First-principles data

formula; symmetry; method; remark; result
Mg6In5; Cmmm; r2SCAN; -; nearest-neighbour bond length d(Mg–In) 3.01 Å
Mn₂Co₂NiRhAl₂; No. 115; r2SCAN; -; "occupation n_3d per Mn atom 5.7; EF-referenced center of mass of the occupied Mn 3d partial DOS -2.34 eV; occupation n_3d per Co atom 7.9; EF-referenced center of mass of the occupied Co 3d partial DOS -1.73 eV; occupation n_3d per Ni atom 8.8; EF-referenced center of mass of the occupied Ni 3d partial DOS -2.34 eV"
ScHfCo2; P4/mmm; r2SCAN; -; "site-projected magnetic moment of Sc -0.30 μB; site-projected magnetic moment of Hf -0.25 μB; site-projected magnetic moment of Co 1.23 μB"
ZnNi₃(P₂O₇)₂; No. 14; r2SCAN+U; -; "Vzz(Zn) 9.52 ×10²¹ V/m²; asymmetry parameter η of the Zn EFG tensor 0.04; absolute value of the nuclear quadrupole coupling constant of zinc 28.1 MHz; highest nuclear quadrupole resonance frequency of zinc 8.42 MHz"
SrPtAuSb₂; No. 11; r2SCAN; -; electronic DOS at the Fermi energy 0.27 per eV per atom
Pd2AuTe3; P-3m1; HSE06; -; theoretical band gap Eg 0.00 eV
KPrGeS₄; No. 4; r2SCAN+rVV10 shifted to the HSE06 gap; 4f levels left out; "lowest photon energy with direct absorption coefficient α_dir ≥ 1 μm⁻¹ 3.65 eV; theoretical excess of the optical onset over the energy gap 0.35 eV; lowest photon energy with direct absorption coefficient α_dir ≥ 10 μm⁻¹ 4.16 eV; 589 nm absorption coefficient due to k-conserving transitions 0.00 per μm; photovoltaic efficiency limit of a 0.5 μm film from direct optical transitions 0.9 %"
Ni2Pt8Cu; C2/m; r2SCAN; -; "occupation n_3d per Ni atom 8.7; EF-referenced center of mass of the occupied Ni 3d partial DOS -2.25 eV; occupation n_5d per Pt atom 9.0; EF-referenced center of mass of the occupied Pt 5d partial DOS -3.49 eV; occupation n_3d per Cu atom 9.7; EF-referenced center of mass of the occupied Cu 3d partial DOS -2.32 eV"
LiTlMnI4; I-4; r2SCAN+U+rVV10; -; V/N 38.0 Å^3/atom
Sr3Rh2O6; R-3c; r2SCAN; -; splitting of the top two valence bands 0.00 eV
VWF₆; No. 148; r2SCAN+U; -; "shear modulus 21.1 GPa; elastic modulus (E) 50.0 GPa; Poisson's ratio (μ) 0.19; crystallographic density Dx 5.32 g/cm3; incompressibility K 22.5 GPa; elastic anisotropy index Aᵁ 5.3"
RbFe(HPO3)2; P63mc; r2SCAN+U shifted to the HSE06 gap; -; "lowest photon energy with direct absorption coefficient α_dir ≥ 1 μm⁻¹ 3.94 eV; theoretical excess of the optical onset over the energy gap 0.20 eV; lowest photon energy with direct absorption coefficient α_dir ≥ 10 μm⁻¹ 4.21 eV; 589 nm absorption coefficient due to k-conserving transitions 0.00 per μm; photovoltaic efficiency limit of a 0.5 μm film from direct optical transitions 0.1 %"